Simulation summary

formula  space group  system  theory  remark  result
HfSiO4  I41/amd  Al on Si's site next to N on O's site, charge +3, spin 1/2, about C1 symmetry, nucleus: Si with 4 O at 1.62 to 1.64 Å, 3.02 Å from the atom with the most spin  HSE  the isotropic part lacks core polarization  ²⁹Si isotropic hyperfine coupling constant -0.02 MHz; A_dip(²⁹Si) (A∥ = A_iso + 2A_dip) -0.48 MHz
bare C54-TiSi2(001)  -  recoil ejection of Si from the surface, kick along the outward normal to the Si atom, which has 4 Si-Ti and 3 Si-Si bonds to the surface and is outermost, 1.57 nm² cell at 0 K  PBEsol on r2SCAN geometries  not checked against measurements  energy to remove a neutral Si atom to infinity without relaxation 6.12 eV
amorphous In-Zn mixed oxide with a molar In-to-Zn ratio of 1:5  -  O atom (bonded to 2 In and 2 Zn; 2.81 Å from the defect) at an O vacancy holding one H (charge +1; as H on metal; the missing O was bonded to 2 In and 2 Zn; nearest metals Zn at 1.9 Å, In at 2.2 Å, In at 2.4 Å, Zn at 2.7 Å and Zn at 3.6 Å)  HSE06 on r2SCAN geometries  such values missed their lab check; a learned potential made the glass  ¹⁷O C_Q -3.41 MHz
loss of one F atom from adsorbed AlFI2 to the surface, forming AlI2* and F*, on Al-terminated NiAl(100)  -  -  RPBE//rev-vdW-DF2  this method puts whole depositions too far uphill; an adsorbate has partly split  ΔE of reaction with adsorbates at infinite separation 0.02 eV
gold  Fm-3m, No. 225  Cl interstitial migration, p(Cl2) = 1 bar, dilute-solution approximation, compound formation neglected  r2SCAN + harmonic transition-state theory  not checked against measurements; the small cell strains the interstitial, raising its energy; the small cell strains the saddle, raising its energy; the barrier differs much at the rougher settings that chose the path  log10 permeability in atoms/(m·s) at 100 °C -26.9; log10 permeability in atoms/(m·s) at 400 °C -6.6; log10 permeability in atoms/(m·s) at 800 °C 2.8
homogeneous gas reaction in which ZrHCl3 and SiH4 swap ligands to yield ZrH2Cl2 and SiH3Cl  -  -  ωB97M-V//ωB97X-D3(BJ)  not checked against measurements  298 K reaction enthalpy 121.4 kJ mol⁻¹; Gibbs free energy change for the reaction at 100 °C and 1 bar 114.3 kJ mol⁻¹; Gibbs free energy change for the reaction at 200 °C and 1 bar 111.9 kJ mol⁻¹; Gibbs free energy change for the reaction at 300 °C and 1 bar 109.5 kJ mol⁻¹; Gibbs free energy change for the reaction at 400 °C and 1 bar 106.9 kJ mol⁻¹
Zr2Al2O7 glass  -  reaction Zr-O + NH3 → Zr-NH2 + H-O of one molecule with one Zr-O bond, for a single typical 2.17 Å bond, target Zr 8-fold coordinated by O, leaving O attached to 1 Al and 2 Zr at 97° and 112° to the bond  r2SCAN on r2SCAN+rVV10 geometries  not checked against measurements; a learned potential made the glass; other bonds change too; the search is unsure in glasses with a metal  energy of the molecular precursor state relative to the gas-phase molecule plus the empty glass 1.54 eV
amorphous Ga-Zn mixed oxide with a molar Ga-to-Zn ratio of 2:1  -  O atom (bonded to 3 Ga; 2.92 Å from the defect) at an O vacancy holding one H (charge +1; as H on metal; the missing O was bonded to 2 Ga and 1 Zn; nearest metals Ga at 1.8 Å, Zn at 2.1 Å, Ga at 2.7 Å, Ga at 3.6 Å and Ga at 3.6 Å)  HSE06 on r2SCAN geometries  such values missed their lab check; a learned potential made the glass  ¹⁷O C_Q 6.21 MHz
titanium nitride  Fm-3m, No. 225  open step (edge ∥ [11-2]) on the (111) surface (Ti termination), monolayer-high unreconstructed step from the (7 11 9) vicinal surface, terrace width 13.4 Å, second most stable edge termination in PBEsol for μ midway between the elemental limits, lowest-coordinated edge atom Ti (CN 2), stoichiometric  GGA-PBEsol  the same calculation in r2SCAN+rVV10 missed its lab check; the unreconstructed terrace may be unstable against steps  energy to form one repeat length of step edge 679 meV; formation energy per unit length of step edge 131.6 meV/Å
Si2Cl6 on Si-terminated NiSi2(111) with a preadsorbed CH2CHCH2 density of 5.2 × 10¹⁴ cm⁻²  -  A = 1.15 nm²  rev-vdW-DF2  this method missed its lab check on clean surfaces; the surface itself rearranges; the layer has a lower arrangement that the search missed; the search may have missed a lower arrangement of the layer  adsorption energy E_ads (negative = bound) -0.62 eV; adsorption energy penalty vs. the clean surface (positive = weaker binding) -0.12 eV
amorphous phase of In-Ga-Zn-O with 1:3:6 cation stoichiometry  -  O atom (bonded to 1 Ga and 3 Zn; 2.76 Å from the defect) at an O vacancy (charge 0; the missing O was bonded to 2 Ga and 1 Zn; nearest metals Ga at 1.0 Å, Ga at 2.0 Å, Zn at 2.4 Å, Zn at 3.1 Å and Zn at 3.6 Å)  HSE06 on r2SCAN geometries  such values missed their lab check; a learned potential made the glass; the sign means little, as η is near 1  ¹⁷O C_Q -1.36 MHz
MgZnO2 (Pmc21) with In on 12.5% of the Zn sites (2.6×10²¹ cm⁻³)  -  ordered alloy, periodic array of neutral dopants, at the undoped r2SCAN lattice, no spin-orbit coupling  r²SCAN  not checked against measurements  shift of the valence band maximum on doping, referenced to the host atomic cores -0.106 eV; VBM spectral weight 94 %; fraction of the valence band edge state on indium 0.3 %; shift of the conduction band minimum on doping, referenced to the host atomic cores -0.402 eV; CBM spectral weight 96 %; atom-projected weight of In at the conduction band edge E_C 18 %